First-principles data

We ran revPBE on ordered WTiSi$_{1.5}$Ge$_{0.5}$ (Pmm2) (+2% biaxial strain in (010), no Poisson relaxation) and found that its electronic DOS in a window of about ±0.2 eV centered on the Fermi energy is 0.459 states/eV per atom, its ΔE vs. the undeformed cell is 11.91 meV atom⁻¹ and its mean in-plane stress σ$_∥$ (positive = tensile) is 5.963 GPa.

When CdCuSSe (Pmm2) is calculated with DFT-r2SCAN, the electronic DOS in a window of about ±0.2 eV centered on the Fermi energy is 0.690 states/eV per atom and the ⟨v$_F$⟩ is 3.295 10⁵ m/s.

When WRuIr$_2$ (Pmm2) is calculated with DFT-PBEsol, the electronic DOS in a window of about ±0.2 eV centered on the Fermi energy is 0.588 states/eV per atom and the ⟨v$_F$⟩ is 5.008 10⁵ m/s.

We ran DFT (LDA) on IrCu$_2$ (I4/mmm) and found that its electronic DOS in a window of about ±0.2 eV centered on the Fermi energy is 0.872 states/eV per atom and its ⟨v$_F$⟩ is 3.874 10⁵ m/s.

We ran PW91+SOC on Ir and found that its electronic DOS in a window of about ±0.2 eV centered on the Fermi energy is 0.908 states/eV per atom and its ⟨v$_F$⟩ is 7.452 10⁵ m/s.

When Ag3In5 (Amm2) is calculated with DFT-PBEsol (remark: doubtful), the electronic DOS in a window of about ±0.2 eV centered on the Fermi energy is 0.296 states/eV per atom.

We ran DFT-PBEsol on a 2D sheet of ZrTe$_2$ (-0.5% uniaxial strain along the shortest lattice vector) and found that its electronic DOS in a window of about ±0.2 eV centered on the Fermi energy is 0.344 states/eV per atom, its ΔE vs. the undeformed cell is 0.224 meV atom⁻¹ and its σ$_{2D}$ (uniaxial, tensile positive) is -0.255 N/m.

When VNiSi (F$\bar{4}$3m) (under biaxial strain of +1.5% in the (111) plane) is calculated with DFT (LDA), the electronic DOS in a window of about ±0.2 eV centered on the Fermi energy is 1.352 states/eV per atom, the ⟨v$_F$⟩ is 1.331 10⁵ m/s, the DOS spin polarization near E$_F$ is 81.69 % and the maximum local spin moment is 0.874 μB.

We ran DFT-PBEsol on LaYAu$_2$Bi$_4$ (P4mm) (-2% strain applied along the [100] axis) and found that its electronic DOS in a window of about ±0.2 eV centered on the Fermi energy is 0.387 states/eV per atom, its ΔE vs. the undeformed cell is 1.557 meV atom⁻¹ and its σ$_{uniaxial}$ (tensile > 0) is -1.103 GPa.

We ran DFT-PBE on HfWNb2Si4 (No. 6) and found that its electronic DOS in a window of about ±0.2 eV centered on the Fermi energy is 0.562 states/eV per atom.

When Ag$_3$Bi (Pm$\bar{3}$m) is calculated with DFT-r2SCAN, the electronic DOS in a window of about ±0.2 eV centered on the Fermi energy is 0.277 states/eV per atom and the ⟨v$_F$⟩ is 11.40 10⁵ m/s.

When FeSi-type PtAl is calculated with optB88-vdW (remark: doubtful), the electronic DOS in a window of about ±0.2 eV centered on the Fermi energy is 0.184 states/eV per atom.

We ran DFT-PBEsol on Pb2Zr2Se3Te3 (Amm2) (remark: doubtful: the k-mesh, or the interpolation on it, may be too coarse) and found that its electronic DOS in a window of about ±0.2 eV centered on the Fermi energy is 0.243 states/eV per atom.

We ran DFT (LDA) on a 2D sheet of MoTe$_2$ and found that its electronic DOS in a window of about ±0.2 eV centered on the Fermi energy is 0.199 states/eV per atom.

We ran optB86b-vdW on AuLi (Pm-3m) (on the lattice of PdLi) and found that its electronic DOS in a window of about ±0.2 eV centered on the Fermi energy is 0.265 states/eV per atom.

We ran optB86b-vdW on Cr2CoPb (Fm-3m) (on the lattice of Cr2CoGa) and found that its electronic DOS in a window of about ±0.2 eV centered on the Fermi energy is 1.554 states/eV per atom, its ⟨v$_F$⟩ is 2.078 10⁵ m/s, its DOS spin polarization near E$_F$ is -29.33 % and its maximum local spin moment is 0.869 μB.